AlTaO4 [Pbcn] by DFT-r2SCAN => lattice contribution to the thermal conductivity at 300 K, maximized over direction (Boltzmann equation, r2SCAN functional) 14.12 W/m-K
Sc3TaRu3 [R3m] by DFT-r2SCAN => bulk modulus K 147 GPa
CuSi2P3 (010) [Cc] by DFT-r2SCAN => ionization potential (IP) 4.97 eV
Ba3Zr2O7 [I4/mmm] by B3LYP => computed bandgap energy 5.04 eV
CaAl2SiN4 [I-42m] by Boltzmann equation in r2SCAN => Wigner coherence term as a fraction of the total lattice thermal conductivity at 300 K (r2SCAN, Boltzmann transport) 0.68 %, ratio of κL in the most conductive direction to that in the least conductive at 300 K (Boltzmann transport, r²SCAN) 1.39, lattice thermal conductivity along the least conductive direction at 300 K (r2SCAN) 31.2 W/m-K, ⟨Γ/ω⟩ (phonon BTE, r2SCAN, 300 K) 0.53 %, average lattice thermal conductivity at 300 K from the Boltzmann transport equation with r2SCAN 39.35 W/m-K
Ca2GaGeN [P21/m] by r2SCAN+rVV10 => magnetic moment per atom 0.00 μB/atom
AgMg2GaS4 (110) [Pmn21] by r2SCAN+rVV10 => ionization potential (IP) 6.12 eV
Rh3S8 [R-3] by linear response in r2SCAN => electron-phonon coupling strength 0.39
monoclinic Ba2MgSi2O7 by r2SCAN+rVV10 => magnetic moment per atom 0.00 μB/atom
TiSn3O8 [Immm] by DFT-r2SCAN => density 6.30 g/cm³, formation energy ΔEcp relative to the most competing phases 28 meV per atom, cohesive energy Ec 5.31 eV per atom
Zr2GeTe (01-18) [R3m] by r2SCAN+rVV10 => surface formation energy 1.28 J m⁻²
Ca2TiSnSi2O10 [P-1], element: Ca by r2SCAN, harmonic => one-dimensional root-mean-square displacement of calcium at 298 K from r2SCAN 0.117 Å